Cl on the O site (next to 2 Ta) in Ba3Ta2TiO9 [P-3m1] (1 out of 27) was studied in r2SCAN+D3(BJ), where its mean density of states in a window of roughly ±0.4 eV centred on E_F equals 0.263 states/eV per atom.
Within HSE06 hybrid DFT, a neutral Ni vacancy in Fe7Pt3Ni2 [P2/m] (24-atom cell, from the pure elements) (remark: doubtful: it includes the strain energy of another functional's geometry) is found to have an E_form of 1.6 eV.
a (11-20)-oriented Hg2Zn3Se3Te2 surface [R3m] (d_slab = 8.5 Å) was studied in AM05, where its ionization potential equals 5.2 eV.
a (10-10)-oriented Ta2Mn3Si surface [P63/mmc] (d_slab = 12.5 Å) was studied in HSE06 hybrid DFT (remark: doubtful: the cells may be in different spin or electronic states, so their differences needn't come from the stated change), where its magnetic moment per atom equals 1.1 μB/atom.
Within DFT (PBEsol), Ge on the C site (site 4 of 6) in Zr2Ta2AlC3 [P3m1] (1 out of 24) is found to have a substitution energy E_sub of 3.9 eV.
Ru on the Rh site (site 1 of 3) in Sr2LaRh4Sb3 [C222] (1 out of 12) was studied in MS1, where its mean density of states in a window of roughly ±0.4 eV centred on E_F equals 0.590 states/eV per atom.
Cd on the Cu site in copper indium telluride (CuInTe2) [Pmn21] (1 out of 8) was studied in rev-vdW-DF2 (remark: doubtful: it includes the strain energy of another functional's geometry), where its substitution energy E_sub equals -0.2 eV.
Neutral C on the Sn site in SnSi5CGe5 [Pmm2] (48-atom simulation cell) was studied in HSEsol, where its mean density of states in a window of roughly ±0.4 eV centred on E_F equals 0.046 states/eV per atom.